Simulation summary

## gaseous TiCp2Cl⁻, triplet, anion of: chlorobis(cyclopentadienyl)titanium
ωB97X-D3(BJ) results
vibrational zero-point energy: 4.603 eV

## gaseous BH(PH3)⁺, doublet, cation of: hydrido(phosphine)boron
ωB97X-D3(BJ) results
vibrational zero-point energy: 1.007 eV
smallest harmonic wavenumber: 153 cm^-1
highest harmonic vibrational frequency: 2783 cm^-1

## gaseous GaMe2Br, name: bromodimethylgallium
ωB97X-D3(BJ) results
vibrational zero-point energy: 1.985 eV

## gaseous SiMe3(NMe2), name: (dimethylamino)trimethylsilane (DMATMS)
ωB97X-D3(BJ) results
vibrational zero-point energy: 5.290 eV

## gaseous AlCpCl⁻, singlet, rearranged, anion of: chloro(cyclopentadienyl)aluminium
ωB97X-D3(BJ) results
vibrational zero-point energy: 2.284 eV

## gaseous Pt(MeCp), name: (methylcyclopentadienyl)platinum
ωB97X-D3(BJ) results
vibrational zero-point energy: 2.998 eV

## gaseous HfOCl, name: chlorooxohafnium
ωB97X-D3(BJ) results
vibrational zero-point energy: 0.094 eV

## gaseous Sc(OH), name: hydroxoscandium
ωB97X-D3(BJ) results
vibrational zero-point energy: 0.330 eV